Computed values

formula, symmetry, functional, remark, enthalpy of mixing ΔH_mix from the Pbcn end members SnO2 and HfO2 [meV per atom]
Hf3SnO8, "P2, no. 3", DFT-HSE06, doubtful: it includes the strain energy of another functional's geometry, 9.510